Computed values

* trigonal dititanium carbide in P-3m1, trigonal, compare: mixture: RPBE against the same mixture relaxed again ΔE_RPBE vs. competing-phase mixture 46 meV atom⁻¹
* La2OsPtAl2 in Pmc21: r2SCAN mass per unit volume 9.30 g/cm^3, energy above the lowest-energy combination of other phases 37 meV atom⁻¹, E_coh per atom 5.56 eV/atom, total DOS at the Fermi energy 0.68 per eV per atom
* triclinic Cs3CuTi2O6 in P1, triclinic: r2SCAN net magnetization 0.00 μ_B/atom
* rhombohedral Fe2Cr3O12 in R-3, rhombohedral: r²SCAN+U B_0 25 GPa
* triclinic La2CuO2(O2)2 (011) surface in P-1, triclinic: r²SCAN+U+rVV10 surface energy per unit area 1.11 J/m2
* monoclinic Cu3Nb7O19 in P2_1, monoclinic: r²SCAN+U shear modulus G 49 GPa, elastic modulus 134 GPa
* calcite-type indium(III) borate, H_i defect: derived from HSE06, and from the study of a defect (r²SCAN, against HSE06's band edges) ΔE_f(H⁺) for E_F at the donor level of hydrogen 2.41 eV
* monoclinic Cs2Ge2SiO7 in Cc, monoclinic: r²SCAN+rVV10 E_form -2.24 eV/atom
* trigonal Hf12Ti5N18 (0001) surface in P-3m1, trigonal: r2SCAN workfunction 4.29 eV
* tetragonal ordered K0.4Na0.6 in P4_2/mnm, tetragonal: r2SCAN net magnetization 0.00 μ_B/atom
* orthorhombic RbGa3Te4 in Pbam, orthorhombic: r²SCAN+rVV10 B_0 21 GPa
* MgNi2F6 in P-31m, (10-11) surface: r²SCAN+U+rVV10 ionization energy 8.13 eV
* tetragonal Ba3In2O6 (101) surface in I4/mmm, tetragonal: r2SCAN surface energy per unit area 0.77 J/m2
* monoclinic KNa11BiNb3O16 in Cm, monoclinic, neutral V_O defect: r²SCANh change in net magnetic moment per vacancy 0.00 μ_B
* Cu2ZnSiTeSe3 in Cm, (221) surface: r2SCAN surface energy per unit area 0.42 J/m2
* orthorhombic calcium monouranate in Cmmm, orthorhombic: r2SCAN net magnetization 0.00 μ_B/atom
* thortveitite (Sc2Si2O7) in C2/m: HSE06 net magnetization 0.00 μ_B/atom
* orthorhombic potassium tetrahydridozincate in Pnma, orthorhombic: DD-r²SCANH with spin-orbit coupling minimum direct energy gap less the fundamental gap with the dielectric-dependent hybrid DD-r²SCANH 0.05 eV
* trigonal LiTlBaMgMoO4(PO4)2 in P-3, trigonal: HSE06 calculated bandgap 4.31 eV
* rhombohedral Pt3Te2 in R32, rhombohedral: r2SCAN cell volume per atom 21.3 Å3/atom
* Sr2(CN2)F2 in Cmce: r²SCAN+rVV10 shear modulus G 34 GPa, elastic modulus 90 GPa
* monoclinic Cu2ZnSiSeS3 in Cm, monoclinic: r2SCAN cell volume per atom 18.6 Å3/atom
* tetragonal Ca5Si3 (112) surface in I4/mcm, tetragonal: r2SCAN workfunction 2.26 eV
* monoclinic La2TiO5 in P2_1/c, monoclinic: HSE06 calculated bandgap 4.36 eV